BiPd3O6 in #65 | r²SCAN | shear modulus 59.0 GPa | Young's modulus 160 GPa | Poisson ratio 0.36 | density 8.37 g/cm³ | hydrostatic bulk modulus 182 GPa | universal anisotropy index 0.48
C14H13NO4 in #7 | r²SCAN+rVV10 | bulk modulus 14 GPa
Sr3Pt3In in #12 | r²SCAN | nearest neighbours (Pt–Pt) 2.69 Å | nearest neighbours (Pt–In) 2.72 Å | nearest neighbours (Sr–Pt) 3.11 Å
Ta2O2(SO4)3 in #33 | r²SCAN | cohesive energy with spin-orbit coupling 5.25 eV/atom